transition-state theory with Eckart tunneling on r2SCAN-D4//ωB97X-D3(BJ) predicts that the gas-phase protolysis Cu(iPr-amd) + (CH3)2NNH2 → Cu(CH3N(CH3)NH) + HiPr-amd (HiPr-amd: N,N'-diisopropylacetamidine, iPr-amd: N,N'-diisopropylacetamidinate) (remark: the same calculation in ωB97M-V missed its lab check on rates; in ωB97M-V at 300 °C it's limited by the products' separation, so only an upper bound; overstated, as the saddle lies below the reactants) has a log₁₀ of the rate coefficient in cm³ molecule⁻¹ s⁻¹ at 100 °C in the high-pressure limit of -11.9, a log₁₀ of the rate coefficient in cm³ molecule⁻¹ s⁻¹ at 200 °C in the high-pressure limit of -11.2, a log₁₀ of the rate coefficient in cm³ molecule⁻¹ s⁻¹ at 300 °C in the high-pressure limit of -10.7 and a log₁₀ of the rate coefficient in cm³ molecule⁻¹ s⁻¹ at 400 °C in the high-pressure limit of -10.4.

r2SCAN gives silicon dioxide (#92) (α-cristobalite, shear on (011) along [100], other stresses relaxed) an energy increase ΔE relative to the unsheared crystal at 21% shear strain of 67.9 meV/atom, an energy increase ΔE relative to the unsheared crystal at 24.5% shear strain of 92.0 meV/atom, an energy increase ΔE relative to the unsheared crystal at 28% shear strain of 119.6 meV/atom, an energy increase ΔE relative to the unsheared crystal at 31.5% shear strain of 150.8 meV/atom, an energy increase ΔE relative to the unsheared crystal at 35% shear strain of 186.1 meV/atom and an energy increase ΔE relative to the unsheared crystal at 38.5% shear strain of 225.9 meV/atom.